r2SCAN+rVV10//rev-vdW-DF2 gives splitting of SiH3SiH2* into co-products SiH3* and SiH2* on the (321) face of molybdenum (remark: the same calculation in rev-vdW-DF2 missed its lab check; an adsorbate has partly split; the barrier may be far too high, as the path may not begin at the reactant's lowest pose) a forward barrier Ea,fwd, referenced to the adsorbed reactant of 0.85 eV. r2SCAN+rVV10 gives the band of the antisymmetric N-C stretch of CH3 bonded to N (mixed with the rock of CH3 bonded to N; one mode per cell) at the reacting site before the step O-H* + O-Hf(C5H5)(NMe2)2* → (O)2Hf(C5H5)(NMe2)* + HNMe2 (earlier: HfCp(NMe2)3 binds at O-H and loses NMe2 as HNMe2) on amorphous SiO2 with 4.1 OH per nm² (1.5 nm² cell) (remark: such values missed their lab check in r2SCAN+rVV10; one small patch, and a learned potential made the glass) a band position (harmonic approximation) of 1164 1/cm. RPBE//r2SCAN+rVV10 predicts that the reaction SiH3CH3(g) → SiH3* + CH3* (dissociative adsorption) at two neighbouring atoms of a step's edge (bare Si and bare Si) on stepped silicon (001)-(2×1) surface, nonrebonded SB edge structure, all other surface sites capped by H (4.73 nm² simulation cell) (remark: r2SCAN+rVV10 missed its lab check on barriers; a spin crossing wasn't calculated) has a surface reaction barrier from the adsorbed reactant, E_act of 1.50 eV, an ETS − E(separated reactants) of 1.73 eV, a backward reaction barrier of 3.15 eV and an effective energy barrier (largest climb from any state to any later state on the path) of 1.73 eV. optB88-vdW//r2SCAN+rVV10 gives the reaction MoCp2H2 → MoH2(C5H5)* + C5H5* (MoCp2H2 = bis(cyclopentadienyl)dihydridomolybdenum) at a full inhibitor layer of aniline (bound by aniline → C6H6N* + ½ H2; 4.5 per nm²) on clean TiN(100) surface (1.78 nm² periodic slab model) (remark: not checked against measurements; from a constrained structure, not a true saddle; its electronic state is in doubt; the inhibitors move aside, over an unknown barrier) an ETS − EIS, with the adsorbed state as initial state (IS) of 4.46 eV. RPBE on rescaled r2SCAN geometries gives H at an interstitial site in palladium silicide [P-62m] (alternative low-energy configuration, H coordinated to 3 Pd and 1 Si, 1.66 Å from the closest Pd site of the defect-free lattice) (remark: not checked against measurements) a ZPE-uncorrected site energy measured from the r2SCAN-preferred hydrogen site (4-fold coordinated by palladium) of 0.04 eV. PBEsol + Boltzmann transport with electron-phonon scattering gives Au [Fm-3m] a phonon-limited electrical resistivity at 295 K of 2.35 uOhm cm and a λ_mfp at 295 K, from ρλ/ρe-ph of 35.6 nm. LAK on r2SCAN geometries gives an O atom (bonded to 4 Zn; 3.30 Å from the defect) at an O vacancy (charge +2; the missing O was bonded to 1 Ga and 3 Zn; nearest metals Ga at 2.1 Å, Zn at 2.4 Å, Zn at 2.4 Å, Zn at 2.6 Å and Zn at 2.9 Å) in amorphous In-Ga-Zn oxide (In:Ga:Zn = 1:3:6) (remark: such values missed their lab check; a learned potential made the glass; includes a lasting rearrangement of the glass) a C_Q(¹⁷O) of 1.06 MHz. r2SCAN predicts that a Ga atom (neighbours O at 1.80, 1.83, 1.86 and 1.87 Å; nearest metal Zn at 2.92 Å; 2.41 Å from the defect) at interstitial H (charge +1; as a hydroxyl; nearest metals Ga at 2.4 Å, In at 2.7 Å, Ga at 2.8 Å, Zn at 2.9 Å and Ga at 2.9 Å) in a-InGaZnO4 at a low density of 5.53 g/cm³ (remark: not checked against measurements; a learned potential made the glass; without the cell's charged background, about 0.2 eV higher per unit of positive charge; with the core hole its sign may differ) has an initial-state Ga 1s core-level binding energy shift relative to the Ga average in the defect-free film of 0.25 eV and a defect-induced initial-state shift in the Ga 1s binding energy of the same atom of 0.39 eV. scalar-relativistic r2SCAN predicts that a neutral B atom interacting with a neutral S atom in vacuum (spin treatment: unrestricted, state: lowest found) has an expectation value of S² at a separation of 0.07 Å of 3.75, an expectation value of S² at a separation of 0.1 Å of 3.75, an expectation value of S² at a separation of 0.125 Å of 0.75, an expectation value of S² at a separation of 0.15 Å of 0.75, an expectation value of S² at a separation of 0.2 Å of 0.75 and an expectation value of S² at a separation of 0.25 Å of 0.75. CCSD(T)//ωB97X-D3(BJ) predicts that the gas-phase dissociation nOctSH → CH2CH2CH2CH2CH2CH2SH + C2H5 (parent molecule: 1-octanethiol) (remark: not checked against measurements) has a dissociation energy at 0 K of 3.75 eV. HSE06 predicts that a V_O filled by two H in amorphous In-Zn-O, In:Zn = 5:1 (Fermi level at the conduction band minimum (CBM), statistics over 7 possible electron trap sites) (remark: a learned potential made the glass; not checked against measurements) has a proportion of sites with equilibrium charge state +2 of 100 %. r2SCAN gives a complex of a substitutional Sc impurity at the Hf site and H at an interstitial site in monoclinic hafnium oxide (μ_tot(q = -1) = 1 μB, μ_tot(q = -2) = 0 μB) (remark: one charge is never the lowest (negative U); the pair isn't bound at some charges; one vibration describes it poorly; from an extrapolated curve; such barriers missed their lab check, and real ones can be far lower) a nonradiative electron capture barrier in the Marcus approximation, charge state -1 before capture of 0.00 eV.